DFT results

| compound | space group | case | method | remark | energy of substitution [eV] |
|---|---|---|---|---|---|
| Ta$_3$V$_2$C$_5$ | C2/m, #12 | B$_{C}$ (next to 3 Ta and 3 V), 1-in-15 replacement | r²SCAN+SOC | doubtful: it includes the strain energy of another functional's geometry | 0.23 |
| TiMo$_{11}$ | C2/m, #12 | Hf$_{Mo}$ (site 4 of 5), 1-in-33 replacement | r²SCAN+SOC | doubtful: it includes the strain energy of another functional's geometry | 0.09 |
| SrYPb6 | Fm-3m | Sn substituting for Pb, 1 in 24 | MACE-MPA-0 (machine-learned potential) | - | -0.10 |
| hexagonal InGaO$_3$ | P6$_3$/mmc, #194 | Cu$_{Ga}$, 1-in-6 replacement | PET-MAD-S 1.6 (machine-learned potential) | - | 4.45 |
| Hf$_2$NbCN$_2$ | I4mm, #107 | Ta$_{Hf}$ (next to 4 C and 2 N), 1-in-10 replacement | HSE06 | doubtful: it includes the strain energy of another functional's geometry | 0.73 |
| CZTSe (Cu$_2$ZnSnSe$_4$) | I-42m, #121 | Te$_{Cu}$, 1-in-8 replacement | PBEsol | - | 1.89 |
| Sn$_5$Ge$_2$Si$_5$ | P1, #1 | Ga$_{Sn}$ (site 1 of 5), 1-in-10 replacement | r2SCAN | - | -0.23 |
| chalcopyrite copper indium sulfide | I-42d, #122 | Li$_{Cu}$, 1-in-8 replacement | r2SCAN | - | -1.93 |
| molybdenum diarsenide (MoAs$_2$) | C2/m, #12 | Ca$_{Mo}$, 1-in-12 replacement | PBEsol | - | 0.65 |
| BiRu$_3$O$_6$ | R3, #146 | Pb$_{Ru}$ (site 2 of 3), 1-in-9 replacement | PBEsol | - | -0.14 |
| Ti2IrRhNi2Al2 | P-4m2 | Hf substituting for Ti, 1 in 8 | r2SCAN | - | 0.09 |
| Si$_2$GeSn | P-3m1, #164 | As$_{Ge}$, 1-in-8 replacement | PBEsol | - | 0.45 |